First-principles data

A defect pair of a Mn dopant on a Ga site and interstitial Li (Mn(Ga)–Liᵢ) in gallium mononitride (GaN) (charge 0, spin 5/2, about Cs symmetry, nucleus: Ga with 4 N at 1.91 to 1.97 Å, 3.04 Å from the atom with the most spin) was studied in PBEsol on HSE06 geometries (remark: the sign means little, as η is near 1), where its e²qQ/h for ⁶⁹Ga equals -5.95 MHz.

A defect pair of a Be dopant on a Ga site and a Ge dopant on a Ga site (Be(Ga)–Ge(Ga)) in beta-gallium sesquioxide (charge +1, spin 1/2, on the Ga site with 4 O at a mean 1.84 Å and the Ga site with 4 O at a mean 1.84 Å, about C1 symmetry, nucleus: Ga with 6 O at 1.91 to 2.09 Å, 2.09 Å from the atom with the most spin) was studied in hybrid DFT (HSE06), where its e²qQ/h for ⁶⁹Ga equals -19.3 MHz, its η_EFG equals 0.80, its Voronoi spin population of the atom equals -0.007 electrons, its integrated s spin density inside the atomic PAW sphere equals -0.003 electrons, its p-projected spin magnetization within the atom's PAW sphere equals -0.006 electrons and its d-projected spin magnetization within the atom's PAW sphere equals -0.001 electrons.